Sr3Bi2Fe2O9 (Imm2); r2SCAN; cell volume per atom 15 Å³ per atom
Li2AlNbO5 (P4/nmm); r2SCAN+D4; cell volume per atom 11 Å³ per atom
RbFeF3 (Cmmm); PBEsol; energy width W of the d bands nearest the Fermi level 2.24 eV; largest transfer integral within the frontier d-band manifold 0.287 eV; spread of the on-site energies of the frontier d orbitals 0.82 eV
Li2EuSiS4 (I-42m); PBE; calculated Eg (direct) 0.46 eV
Cs2MnF4 (P21/m); PBE; calculated density 3.59 g/cm^3; signed distance to the hull of all other phases (positive above) 51 meV/atom; cohesive energy 3.96 eV atom⁻¹
Be3(SO4)2Cl2 (I-4); HSE06; cell volume per atom 14 Å³ per atom
MgMnTc2O6 (R3); r2SCAN+U; calculated density 5.69 g/cm^3; signed distance to the hull of all other phases (positive above) 9 meV/atom
CsInBr4 (I41/a); PBE; calculated density 3.45 g/cm^3; signed distance to the hull of all other phases (positive above) 10 meV/atom; cohesive energy 2.64 eV atom⁻¹